Calculated properties

Compound & Theory & Remark & Activation energy from the adsorbed reactant [eV] & Transition-state energy referenced to the vapor-phase reactant [eV] \\
\hline
SiHF$_3$(ads) → SiHF$_2$(ads) + F(ads) on the Ru(0001) surface & optB88-vdW//rev-vdW-DF2 & the same calculation in rev-vdW-DF2 missed its lab check; the path may rise further; it probably has a faster way to split; only an estimate, as no saddle converged & 0.77 & 0.48 \\